[r2SCAN meta-GGA] Mn2B (space group I4/mcm), (100) surface, 5.0 Å film: density of electronic states g(E) within roughly 0.2 eV on either side of the Fermi level = 0.472 states/eV per atom, near-EF spin polarization = 17.35 %, maximum site-projected spin moment = 3.448 μB
[rev-vdW-DF2] tetragonal Sr₄Au₂N (space group I4/mmm), (100) surface plane, 10.1 Å thick film (remark: doubtful): density of electronic states g(E) within roughly 0.2 eV on either side of the Fermi level = 0.477 states/eV per atom